Computed values

individual Cu adatom at the Ru(0001) B-step with triangular microfacets
functional: transition-state theory on RPBE with PBEsol's prefactor
remark: the same calculation in r2SCAN+rVV10 missed its lab check on barriers; only a scale, as the barrier is under 3 kT
rate per path of hopping on the terrace (250 °C): 2e+11 s⁻¹
rate per path of hopping on the terrace (400 °C): 3.3e+11 s⁻¹

Cu/Cu(111), single adatom at a B-type step
functional: transition-state theory on RPBE with r2SCAN+rVV10's prefactor
remark: the same calculation in r2SCAN+rVV10 missed its lab check on barriers; only a scale, as the barrier is under 3 kT
rate per path of hopping on the terrace (25 °C): 2.5e+11 s⁻¹
rate per path of hopping on the terrace (100 °C): 3.8e+11 s⁻¹
rate per path of hopping on the terrace (250 °C): 6.1e+11 s⁻¹
rate per path of hopping on the terrace (400 °C): 7.9e+11 s⁻¹

lone rhodium adatom at an A step on Rh(111) whose edge has cobalt in every second site
functional: transition-state theory on PBEsol
remark: the same calculation in r2SCAN+rVV10 missed its lab check on barriers; the added element's arrangement is assumed
rate per path of hopping on the terrace (25 °C): 5.3e+08 s⁻¹
rate per path of hopping on the terrace (100 °C): 2.8e+09 s⁻¹
rate per path of hopping on the terrace (250 °C): 2e+10 s⁻¹
rate per path of hopping on the terrace (400 °C): 5.7e+10 s⁻¹

single Ru atom adsorbed at a close-packed step of Mo(110)
functional: transition-state theory on PBEsol with r2SCAN+rVV10's prefactor
remark: the same calculation in r2SCAN+rVV10 missed its lab check on barriers
rate per path of hopping on the terrace (25 °C): 0.060 s⁻¹
rate per path of hopping on the terrace (100 °C): 31 s⁻¹
rate per path of hopping on the terrace (250 °C): 39000 s⁻¹
rate per path of hopping on the terrace (400 °C): 2.1e+06 s⁻¹

lone iridium adatom at an A step on Ir(111) whose edge has indium in every second site
functional: transition-state theory on RPBE with r2SCAN+rVV10's prefactor
remark: the same calculation in r2SCAN+rVV10 missed its lab check on barriers; the adatom is metastable, as it's lower once it enters or rearranges the surface; the added element's arrangement is assumed
rate per path of hopping on the terrace (25 °C): 84000 s⁻¹
rate per path of hopping on the terrace (100 °C): 2.7e+06 s⁻¹
rate per path of hopping on the terrace (250 °C): 1.4e+08 s⁻¹
rate per path of hopping on the terrace (400 °C): 1.2e+09 s⁻¹